Simulation summary

Within r2SCAN, the (110) B19 PdTi surface (slab thickness = 9.6 Å) (remark: doubtful: it includes the strain energy of another functional's geometry) is found to have a surface energy σ of 1.90 J/m². Within r2SCAN, the (010) monoclinic ordered Mg0.25Zn0.75O surface (Cm) (slab thickness = 8.1 Å) is found to have a surface energy σ of 1.26 J/m². A (100)-oriented surface of tetragonal potassium tetrafluoroaluminate (KAlF4) (I-4m2) (slab thickness = 18.3 Å) was studied in SevenNet-l3i5+D3(BJ) (machine-learned potential), where its surface energy σ equals 0.30 J/m². Within PBE, the (010) monoclinic ordered Hf0.5Zr0.5Si surface (P2_1/m) (slab thickness = 3.8 Å) is found to have a surface energy σ of 1.89 J/m². A (11-20)-oriented surface of hexagonal VSnH (vanadium tin hydride) (P-6m2) (slab thickness = 8.1 Å) was studied in PBEsol, where its surface energy σ equals 1.38 J/m². Within PET-OMAD-S (machine-learned potential), the (010) orthorhombic WSiGe surface (Cmmm) (slab thickness = 4.0 Å) is found to have a surface energy σ of 1.98 J/m². The (110) surface of AgI (Fm-3m) (10.6 Å film) was studied in LDA (remark: doubtful: it includes the strain energy of another functional's geometry), where its surface energy σ equals 0.50 J/m². Within MACE-MPA-0 (machine-learned potential), the (100) MnP-type nickel monosilicide surface (slab thickness = 5.1 Å) is found to have a surface energy σ of 1.99 J/m². Within PBEsol, the (100) monoclinic GeSiN2O surface (P2_1) (slab thickness = 4.8 Å) is found to have a surface energy σ of 1.68 J/m². The (010) surface of Co4HfZrSi4 (C2/m) (7.5 Å film) was studied in PW91 (remark: doubtful: it includes the strain energy of another functional's geometry), where its surface energy σ equals 2.68 J/m². Within PET-OMat-S (machine-learned potential), the (111) surface of fluorite-type CoSi2 (Fm-3m) (9.3 Å film) is found to have a surface energy σ of 1.28 J/m². Within LDA, the (111) antifluorite lithium selenide surface (Fm-3m) (slab thickness = 17.2 Å) is found to have a surface energy σ of 0.40 J/m².